## hafnium pentatelluride (No. 63)
r2SCAN+D3(BJ) results
longest Hf bond length in the first coordination shell: 2.974 Å

## cobalt monogermanide (No. 191)
AM05 results
electronic density of states near the Fermi level (within about 0.2 eV): 0.473 states/eV per atom